Calculated properties

dissociative electron attachment to gas-phase ZnFI yielding I⁻ and ZnF by PBE0-D3(BJ)//ωB97X-D3(BJ) (remark: not checked against measurements) → reaction threshold energy from thermochemistry at 0 K 0.26 eV
gas-phase ion-pair formation e⁻ + SnMe3(OPh) → SnMe3⁺ + OPh⁻ + e⁻ by PBE0-D3(BJ)//ωB97X-D3(BJ) (remark: not checked against measurements) → reaction threshold energy from thermochemistry at 0 K 6.95 eV
gas-phase ion-pair formation e⁻ + AlMe3(PMe3) → AlMe3⁻ + PMe3⁺ + e⁻ by PBE0-D3(BJ)//ωB97X-D3(BJ) (remark: not checked against measurements) → reaction threshold energy from thermochemistry at 0 K 8.58 eV
the gas-phase dissociative electron attachment e⁻ + SiFI3 → SiI3 + F⁻ by CCSD(T)//ωB97X-D3(BJ) (remark: not checked against measurements) → reaction threshold energy from thermochemistry at 0 K 2.82 eV
gas-phase ion-pair process e⁻ + ZrF(NH2) → ZrF⁺ + NH2⁻ + e⁻ by r²SCAN-D4//ωB97X-D3(BJ) (remark: not checked against measurements; a ground state's spin is unsure) → reaction threshold energy from thermochemistry at 0 K 10.43 eV
gas-phase reaction e + LaO(OH) → OH⁺ + LaO + 2e by r²SCAN-D4//ωB97X-D3(BJ) (remark: not checked against measurements) → reaction threshold energy from thermochemistry at 0 K 17.70 eV
gas-phase dissociative electron attachment e⁻ + LaCl3(SMe2) → LaCl3⁻ + Me2S by r²SCAN-D4//ωB97X-D3(BJ) (remark: not checked against measurements) → reaction threshold energy from thermochemistry at 0 K -0.43 eV
the gas-phase dissociative electron attachment e⁻ + AlH2(vinyl) → AlH2⁻ + C2H3 by r²SCAN-D4//ωB97X-D3(BJ) (remark: not checked against measurements) → reaction threshold energy from thermochemistry at 0 K 2.66 eV